Calculations on a Zn atom (bonded to 5 O; 3.31 Å from the defect) at an O vacancy (charge +2; the missing O was bonded to 1 In, 1 Ga and 1 Zn; nearest metals Zn at 2.0 Å, Ga at 2.3 Å, In at 2.5 Å, Ga at 3.1 Å and Ga at 3.3 Å) in amorphous InGaZnO4 with LAK on r2SCAN geometries (remark: such values missed their lab check; a learned potential made the glass) yield a quadrupole coupling C_Q of ⁶⁷Zn of -22.0 MHz.
Calculations on a Zn atom (bonded to 4 O at 1.94 to 2.02 Å) (the lower in coupling of 2 such) in amorphous phase of In-Ga-Zn-O with 1:1:2 cation stoichiometry (undefected host, quenched structure no. 1) with r²SCAN (remark: such values missed their lab check; a learned potential made the glass) yield a quadrupole coupling C_Q of ⁶⁷Zn of -10.7 MHz and a field-gradient asymmetry η of 0.74.